When niobium substituting for tin (NbSn) in K2NiF4-type Ba₂SnO₄ (1 in 5) is calculated with hybrid DFT (HSE06), the length of lattice vector a is 4.160 Å, the lattice constant c is 13.22 Å, the average of the 6 shortest interatomic distances from the doping site is 2.061 Å and the volume change per atom is 0.073 %.
We ran DFT (PBEsol) on chlorine substituting for oxygen (ClO) in rhombohedral BiFeO₃ (space group R3c, No. 161) (1 in 18) and found that its length of lattice vector a is 5.616 Å, its lattice constant c is 14.14 Å, its average of the 4 shortest interatomic distances from the doping site is 2.678 Å and its volume change per atom is 6.223 %.